Within mBJ, Al2AsSb in R3m (+1.5% biaxial strain in the (0001) plane, other dimensions held) is found to have a theoretical direct gap E$_{g}$,dir of 0.922 eV.